DFT results

Crystal & Case & Functional & Remark & Lower bound on log10 of the ratio of the uptake rate on H-terminated Si to that on SiO$_2$ at 150 °C & Lower bound on log10 of the ratio of the uptake rate on H-terminated Si to that on SiO$_2$ at 250 °C & Upper limit at 150 °C of log10(uptake rate on H-terminated Si / uptake rate on SiO$_2$) & Upper limit at 250 °C of log10(uptake rate on H-terminated Si / uptake rate on SiO$_2$) \\
\hline
2×1 reconstruction of Si(100) saturated with one H per dimer atom, compared against amorphous SiO$_2$ carrying 4.1 OH per nm² & initial uptake of tricarbonyl(trimethylenemethane)ruthenium after the inhibitor (dimethylamino)trimethylsilane (100 Pa; a full layer wherever it stays), precursor at 10 Pa & transition-state theory on HSE06-D3(BJ)//r²SCAN+rVV10 (no better than guessing on published processes) & r2SCAN+rVV10 missed its lab check on sticking probabilities; first steps on ideal surfaces, not a film's selectivity; one patch of a glass that a learned potential made; the limits are for a further step that takes 1 s or no time; the reference surface relaxed to a lower form; the slab has a lower form; this approach missed its lab check on selectivity; uptake on H-terminated Si is rough; uptake on SiO2 is rough & 19.3 & 16.1 & 23.2 & 20.0 \\